r2SCAN+rVV10 predicts that polar orthorhombic (Pca21) Hf0.5Zr0.5O2 with Eu on 6.25% of the cation sites and compensating vacancies on 1.56% of the O sites (stress-free, one quasi-random Hf15Zr15Eu2O63 cell) has a mean Born effective charge of Eu of 4.07 e, a mean Born effective charge of Hf of 5.22 e, a mean Born effective charge of Zr of 5.29 e and a mean Born effective charge of O of -2.63 e.